Computed values

ωB97M(2)//PBE0-D3(BJ) run on gas-phase reaction Te(OtBu)2 + NH3 → Te(NH2)(OtBu) + tBuOH (remark: not checked against measurements) finished: ΔH(298 K) of reaction = 13.4 kJ/mol
r2SCAN-D4/SMD//B3LYP-D4 with no outer waters run on aqueous conversion of [In(C6H5O2)(H2O)5]²⁺ (octahedral, singlet, ligand bound by 1 phenolic O, protonated at phenolic O) to [In(C6H5O2)(H2O)4]²⁺ (octahedral, singlet, ligand bound by 1 phenolic O and 1 phenolic OH, protonated at coordinated phenolic O), balanced by liquid water; ligand, in any protonation state: catecholate (remark: not checked against measurements) finished: ΔG°(25 °C) = -1.4 kJ/mol
PBE0-D3(BJ) run on the gas-phase reaction BH2 → BH + H (remark: not checked against measurements) finished: bond dissociation energy at 298 K (as an enthalpy) = 363.5 kJ/mol, entropy change of the reaction at 298 K and 1 bar = 92 J/(mol K)
HSE06 run on 2H-WS2 [P6_3/mmc, no. 194], substitutional Sb on the W site, Δμi = 0 for all elements, relative to the elemental phases (remark: a hybrid suits this metal reservoir poorly; not checked against measurements) finished: formation energy for EF in the middle of the band gap = 5.58 eV, most stable charge state with the Fermi level at midgap = -1 e, E_form at the VBM (q = 0) = 6.11 eV, E_form at the VBM (q = -1) = 6.37 eV, E_form at the VBM (q = -2) = 7.90 eV